Calculated properties

With optB86b-vdW, we obtain for Pd3In (Pm-3m, no. 221) a lowest zone-centre optic mode frequency (negative when imaginary) of 121.6 cm^-1. With PET-MAD-S 1.6+D3(BJ) (machine-learned potential), we obtain for ordered Sn0.3Ge0.1Si0.6 (R3m, no. 160) (+1.12% shear strain between [0001] and [11-20]) a lowest zone-centre optic mode frequency (negative when imaginary) of 39.80 cm^-1. Calculations on NiSn (Pmmn, no. 59) with PET-MAD-S 1.6 (machine-learned potential) yield a lowest zone-centre optic mode frequency (negative when imaginary) of 81.55 cm^-1. Calculations on SbAsN6 (R3, no. 146) (+1.5% uniaxial strain along [11-20], other dimensions held) with GGA-PBEsol yield a lowest zone-centre optic mode frequency (negative when imaginary) of 117.9 cm^-1. With GGA-PBEsol, we obtain for PbO (lead monoxide) (I4/m, no. 87) a lowest zone-centre optic mode frequency (negative when imaginary) of 25.21 cm^-1, a κl,avg (300 K) of 2.410 W/m-K, a lattice thermal conductivity in the c direction at room temperature of 5.815 W/m-K and an average lattice thermal conductivity of the isotopically pure crystal at room temperature of 2.414 W/m-K. In experiments on PbO (phase not stated), the thermal conductivity is 2.8 W/(m K) (298 K) and the thermal conductivity is 2.77 W/(m K) (ceramic, 311 K, bulk density 7.98 g/cm3, not fully dense). With MACE-MPA-0 (machine-learned potential), we obtain for CrFe2Rh (I4/mmm, no. 139) a lowest zone-centre optic mode frequency (negative when imaginary) of 150.9 cm^-1. With rev-vdW-DF2, we obtain for AlGeTe (R-3m, no. 166) a lowest zone-centre optic mode frequency (negative when imaginary) of 42.80 cm^-1. Calculations on LaThN2I (P21/m) (at 2 GPa) with GGA-PBEsol yield a lowest zone-centre optic mode frequency (negative when imaginary) of 45.32 cm^-1.